{"formula": "the gas-phase reaction C2H2 → CHC + H", "xc": "r2SCAN-D4//PBE0-D3(BJ)", "298 K enthalpy of reaction [kJ mol⁻¹]": 544.4}
{"formula": "gas-phase reaction Fe(iPr-amd)2 + NH3 → Fe(NH2)(iPr-amd) + HiPr-amd", "case": "iPr-amd: N,N'-diisopropylacetamidinato", "xc": "ωB97M-V//PBE0-D3(BJ)", "remark": "not checked against measurements", "molar enthalpy of reaction, Δ_rH_m, at 298 K [kJ mol⁻¹]": 87.5, "reaction Gibbs free energy at 298 K and 1 bar [kJ mol⁻¹]": 66, "reaction Gibbs free energy at 500 K and 1 bar [kJ mol⁻¹]": 49, "reaction Gibbs free energy at 700 K and 1 bar [kJ mol⁻¹]": 32}
{"formula": "the gas-phase reaction CH3CH(CH3)NC(CH3)NC(CH3)CH3 → CH3CH(CH3)NCCH2 + CH3C(CH3)NH", "xc": "CCSD(T)//PBE0-D3(BJ)", "remark": "not checked against measurements", "298 K enthalpy of reaction [kJ mol⁻¹]": 131.5}
{"formula": "gas-phase reaction Al(CH3CH(CH2)CH3)Cl2 → AlHCl2 + CH3C(CH2)CH3", "xc": "RPBE//PBE0-D3(BJ)", "remark": "the same calculation in ωB97M-V missed its lab check", "298 K enthalpy of reaction [kJ mol⁻¹]": 78.3}
{"formula": "the gas-phase protolysis PtCl2(CO)2 + HCOOH → Pt(HCOO)Cl(CO)2 + HCl", "xc": "PBE0-D3(BJ)//ωB97X-D3(BJ)", "remark": "the same calculation in ωB97M-V missed its lab check on transition metals' reaction enthalpies", "H(products) − H(reactants) at 298 K [kJ mol⁻¹]": 30.2}
{"formula": "gas-phase reaction CH2CCHC(CH2)OH → CH2C(OH)CHCCH + H", "xc": "ωB97M(2)//PBE0-D3(BJ)", "remark": "not checked against measurements", "298 K enthalpy of reaction [kJ mol⁻¹]": 347.5}
{"formula": "gas-phase reaction AlH2(CH3) → AlH(CH2) + H2", "xc": "optB88-vdW//PBE0-D3(BJ)", "remark": "not checked against measurements", "298 K enthalpy of reaction [kJ mol⁻¹]": 252.0}
{"formula": "the gas-phase reaction CH2CHNCH2 → CH2NH + C2H2", "xc": "CCSD(T)//PBE0-D3(BJ)", "remark": "not checked against measurements", "298 K enthalpy of reaction [kJ mol⁻¹]": 148.7}
{"formula": "gas-phase reaction W((CH3)3CN)2(N(CH3)2)2 → W((CH3)3CN)2(N(CH3)2) + N(CH3)2", "xc": "r2SCAN-D4//PBE0-D3(BJ)", "remark": "not checked against measurements", "298 K enthalpy of reaction [kJ mol⁻¹]": 334.8}
{"formula": "gas-phase reaction Ru(C6H6) + Si(OH)(NH2)3 → RuH(OSi(NH2)3)(C6H6)", "case": "second reactant: a molecular model of a silanol on nitride; surface modeled: silicon nitride", "xc": "ωB97M-V//ωB97X-D3(BJ) (ωB97X-V for some structures)", "remark": "not checked against measurements", "H(products) − H(reactants) at 298 K [kJ mol⁻¹]": -145.1, "reaction free energy ΔG at 100 °C and 1 bar [kJ mol⁻¹]": -75.7, "reaction free energy ΔG at 200 °C and 1 bar [kJ mol⁻¹]": -55.9, "reaction free energy ΔG at 300 °C and 1 bar [kJ mol⁻¹]": -36.0, "reaction free energy ΔG at 400 °C and 1 bar [kJ mol⁻¹]": -16.1}
{"formula": "the gas-phase ligand exchange Sn(N(CH3)2)4 + AlH3 → SnH(N(CH3)2)3 + AlH2(N(CH3)2)", "xc": "r2SCAN-D4//ωB97X-D3(BJ)", "remark": "not checked against measurements", "H(products) − H(reactants) at 298 K [kJ mol⁻¹]": -101.9}
{"formula": "the gas-phase reaction NiHCl → Ni + HCl", "xc": "ωB97M(2)//PBE0-D3(BJ)", "remark": "not checked against measurements; a ground state's spin is unsure; the program warned about an electronic state", "molar enthalpy of reaction, Δ_rH_m, at 298 K [kJ mol⁻¹]": 182.1}
{"formula": "gas-phase reaction Al(CH3)ClI → Al(CH3)I + Cl", "xc": "r2SCAN-D4//PBE0-D3(BJ)", "remark": "not checked against measurements", "298 K enthalpy of reaction [kJ mol⁻¹]": 481.3}
{"formula": "gas-phase insertion pathway from TiF4 + SiF2 to Ti(SiF3)F3", "xc": "PBE0-D3(BJ)//ωB97X-D3(BJ)", "remark": "the same calculation in ωB97M-V missed its lab check on transition metals' reaction enthalpies", "H(products) − H(reactants) at 298 K [kJ mol⁻¹]": -85.6}
{"formula": "gas-phase reaction SiH3(NMe2) + H2O → SiH2(NMe2)(OH) + H2", "xc": "ωB97M(2)//PBE0-D3(BJ)", "molar enthalpy of reaction, Δ_rH_m, at 298 K [kJ mol⁻¹]": -96.0}
{"formula": "gas-phase reaction N2H4 → NH2NH + H", "xc": "optB88-vdW//PBE0-D3(BJ)", "remark": "not checked against measurements", "298 K enthalpy of reaction [kJ mol⁻¹]": 326.0}
{"formula": "the gas-phase reaction Si(CH3)3(NHSi(CH3)3) + Si(CH3)(OSiH3)3 → Si(CH3)4 + Si(CH3)3(NHSi(OSiH3)3)", "case": "second reactant: a molecular model of a methyl; surface modeled: a low-k organosilicate", "xc": "ωB97M-V//ωB97X-D3(BJ)", "remark": "not checked against measurements", "H(products) − H(reactants) at 298 K [kJ mol⁻¹]": -10.2, "reaction free energy ΔG at 100 °C and 1 bar [kJ mol⁻¹]": -3.8, "reaction free energy ΔG at 200 °C and 1 bar [kJ mol⁻¹]": -1.7, "reaction free energy ΔG at 300 °C and 1 bar [kJ mol⁻¹]": 0.5, "reaction free energy ΔG at 400 °C and 1 bar [kJ mol⁻¹]": 2.7}
{"formula": "the gas-phase reaction IrCl(CO)2 + SiH4 → IrH(CO)2 + SiH3Cl", "xc": "r2SCAN-D4//PBE0-D3(BJ)", "remark": "not checked against measurements", "molar enthalpy of reaction, Δ_rH_m, at 298 K [kJ mol⁻¹]": 37.0}
{"formula": "gas-phase reaction WO2Br → WOBr + O", "xc": "r2SCAN-D4//PBE0-D3(BJ)", "remark": "not checked against measurements", "298 K enthalpy of reaction [kJ mol⁻¹]": 700.9}
{"formula": "gas-phase reaction HfCp2Cl2 + H2O → HfCpCl2(OH) + CpH", "xc": "r2SCAN-D4//PBE0-D3(BJ)", "remark": "not checked against measurements", "molar enthalpy of reaction, Δ_rH_m, at 298 K [kJ mol⁻¹]": -0.2}
{"formula": "gas-phase reaction Al(CH3)ClF → Al(CH3)Cl + F", "xc": "r2SCAN+rVV10//PBE0-D3(BJ)", "remark": "not checked against measurements", "298 K enthalpy of reaction [kJ mol⁻¹]": 648.7}
{"formula": "the gas-phase reaction Ge(iPr)Cl3 → GeHCl3 + propene", "xc": "CCSD(T)//PBE0-D3(BJ)", "remark": "not checked against measurements", "molar enthalpy of reaction, Δ_rH_m, at 298 K [kJ mol⁻¹]": 134.9}
{"formula": "gas-phase reaction AlH2Br → AlH + HBr", "xc": "r2SCAN-D4//PBE0-D3(BJ)", "remark": "not checked against measurements", "molar enthalpy of reaction, Δ_rH_m, at 298 K [kJ mol⁻¹]": 296.1}
{"formula": "the gas-phase reaction LaMe3 + H2O → LaMe2(OH) + CH4", "xc": "ωB97M-V//PBE0-D3(BJ)", "remark": "not checked against measurements", "molar enthalpy of reaction, Δ_rH_m, at 298 K [kJ mol⁻¹]": -201.5, "reaction Gibbs free energy at 298 K and 1 bar [kJ mol⁻¹]": -200, "reaction Gibbs free energy at 500 K and 1 bar [kJ mol⁻¹]": -199, "reaction Gibbs free energy at 700 K and 1 bar [kJ mol⁻¹]": -198}
{"formula": "gas-phase reaction Ni(EtCp)2 → Ni(cyclo[C(CH2)CHCHCHCH])(EtCp) + CH3", "xc": "PBE0-D3(BJ)", "remark": "not checked against measurements", "298 K enthalpy of reaction [kJ mol⁻¹]": 290.2, "reaction entropy at 298 K and 1 bar [J/(mol K)]": 161}
{"formula": "the gas-phase reaction Zr(OEt)4 + H2S → Zr(OEt)3(SH) + EtOH", "xc": "ωB97M(2)//PBE0-D3(BJ)", "remark": "not checked against measurements", "molar enthalpy of reaction, Δ_rH_m, at 298 K [kJ mol⁻¹]": 36.3}
{"formula": "reaction of Hf(CH3O)4 with SiH4 to form Hf(CH3O)3(SiH3) and CH3OH in the gas phase", "xc": "PW6B95-D3(BJ)//ωB97X-D3(BJ)", "remark": "not checked against measurements", "H(products) − H(reactants) at 298 K [kJ mol⁻¹]": 155.4}
{"formula": "gas-phase reaction Mo(OiPr)4 → Mo(OH)(OiPr)3 + propene", "xc": "ωB97M(2)//PBE0-D3(BJ)", "remark": "not checked against measurements; a ground state's spin is unsure", "molar enthalpy of reaction, Δ_rH_m, at 298 K [kJ mol⁻¹]": 76.3}
{"formula": "the gas-phase insertion HfI4 + SiH2 → Hf(SiH2I)I3", "xc": "PW6B95-D3(BJ)//ωB97X-D3(BJ)", "remark": "the same calculation in ωB97M-V missed its lab check on transition metals' reaction enthalpies; the bond is only partly broken in the product", "H(products) − H(reactants) at 298 K [kJ mol⁻¹]": -157.8}
{"formula": "gas-phase reaction IrO3 → IrO2 + O", "xc": "PBE0-D3(BJ)", "remark": "not checked against measurements", "298 K enthalpy of reaction [kJ mol⁻¹]": 415.4, "reaction entropy at 298 K and 1 bar [J/(mol K)]": 130}
{"formula": "reaction of In(CH3)3 with Si2H6 to form In(SiH3)(CH3)2 and SiH3CH3 in the gas phase", "xc": "ωB97M-V//ωB97X-D3(BJ)", "remark": "not checked against measurements", "H(products) − H(reactants) at 298 K [kJ mol⁻¹]": -48.2, "reaction free energy ΔG at 100 °C and 1 bar [kJ mol⁻¹]": -48.3, "reaction free energy ΔG at 200 °C and 1 bar [kJ mol⁻¹]": -48.1, "reaction free energy ΔG at 300 °C and 1 bar [kJ mol⁻¹]": -47.8, "reaction free energy ΔG at 400 °C and 1 bar [kJ mol⁻¹]": -47.4}
{"formula": "gas-phase reaction V(NEt2)4 → V(NHEt)(NEt2)3 + C2H4", "xc": "ωB97M-V//PBE0-D3(BJ)", "remark": "not checked against measurements", "molar enthalpy of reaction, Δ_rH_m, at 298 K [kJ mol⁻¹]": 76.1, "reaction Gibbs free energy at 298 K and 1 bar [kJ mol⁻¹]": 23, "reaction Gibbs free energy at 500 K and 1 bar [kJ mol⁻¹]": -13, "reaction Gibbs free energy at 700 K and 1 bar [kJ mol⁻¹]": -49}